{"formula": "UO₂F₂", "sg": "R-3m", "case": "nanosheet, 3 layers", "xc": "HSE06+D3(BJ)", "VBM depth below vacuum [eV]": 10.3}
{"formula": "Y-Ir-Ni-Ga compound Y₂Ir₄NiGa₃", "sg": "C222", "xc": "rev-vdW-DF2", "mean density of states in a window of roughly ±0.4 eV centred on E_F [states/eV per atom]": 0.651}
{"formula": "Ni-Co-Al-Ru compound Ni₆Co₈AlRu", "sg": "I4/mmm", "xc": "GGA-PBEsol", "mean density of states in a window of roughly ±0.4 eV centred on E_F [states/eV per atom]": 1.282, "DOS spin polarization near E_F [%]": -47.51, "highest spin moment of any atom [μ_B]": 1.407, "spin-orbit-induced magnetic anisotropy energy (positive for an easy axis) [meV atom⁻¹]": 0.043, "uniaxial magnetocrystalline anisotropy constant K_u (positive for easy axis) [MJ/m³]": 0.649, "μ_orb of the most magnetic element [μ_B]": 0.073}
{"formula": "stannite GaCuZn₂Se₄", "sg": "I-42m", "xc": "HSE06", "theoretical electronic band gap [eV]": 1.8}
{"formula": "ordered Cd₀.₅Zn₀.₅S₀.₅Se₀.₅", "sg": "Pmn2₁", "case": "(110)-oriented surface, 14.0 Å film", "xc": "HISS", "electron affinity [eV]": 3.9}
{"formula": "Zr6PtPd", "sg": "I4/mmm", "case": "(100) surface, 9.3 Å film", "xc": "r²SCAN", "work function φ [eV]": 3.8}
{"formula": "Pd5CuGa6", "sg": "Cmmm", "xc": "PET-OMat-S (machine-learned potential)", "E_form [eV per atom]": -0.5}
{"formula": "nickel gallium arsenide (Ni₅GaAs)", "sg": "P4/mmm", "xc": "r²SCAN+rVV10", "mean density of states in a window of roughly ±0.4 eV centred on E_F [states/eV per atom]": 0.415}
{"formula": "Rh-Ag-In compound Rh₅AgIn₄", "sg": "P4/mmm", "case": "(101)-oriented surface, 6.2 Å film", "xc": "HSE06", "theoretical electronic band gap [eV]": 0.0}
{"formula": "lead cadmium telluride (PbCd₂Te₃)", "sg": "Pmn2₁", "case": "neutral tellurium-site vacancy (next to 3 Cd and 1 Pb), 24-atom cell", "xc": "GGA-PBEsol", "theoretical widest band gap in the vicinity of the Fermi level [eV]": 0.739, "theoretical gap between the highest occupied and lowest unoccupied levels [eV]": 0.739}
{"formula": "CaPb4S5", "sg": "I4/m", "case": "neutral H interstitial, 40-atom cell, from the pure elements", "xc": "HSE06", "remark": "doubtful: it includes the strain energy of another functional's geometry", "defect formation energy [eV]": 1.5}
{"formula": "Y-Ag-Ga compound Y₈Ag₂Ga", "sg": "C2/m", "case": "(110)-oriented surface, 9.8 Å film", "xc": "GGA-PBEsol", "mean density of states in a window of roughly ±0.2 eV centred on E_F [states/eV per atom]": 1.310}